Nb4AsP3 (space group Cm); r2SCAN; average volume per atom: 16.4 Å^3/atom
Ag2La3In intermetallic (space group P4/mmm), on the lattice of Mg2La3In; r2SCAN+rVV10 (remark: doubtful: the average over energy may be far from the value at the Fermi level itself, and can even change the other way); DOS within ~0.2 eV of EF: 1.021 states/eV per atom
CaMgPd2Al2 intermetallic (space group P-3m1); PET-OMAD-S (machine-learned potential) (remark: without LO-TO splitting); maximum zone-center phonon frequency (no LO-TO splitting): 322 cm^-1
In2GaTe2Se (space group P-3m1); r2SCAN; E_f: -0.38 eV per atom